crystal; method; extra volume due to the impurity atom [Å³]; energy remaining after the dopant is removed [eV]; magnitude of the residual volume change after removing the dopant [Å³]
P for Si in plane 5 (site 1, with 4 Si as neighbours) at a contact of amorphous Ti0.33Si0.67 on Si, sample 1; r2SCAN; -0.693; 0.0010; 0.21